ZnSc5Se4 (I4/m) by r2SCAN -> E_f -1.5 eV/atom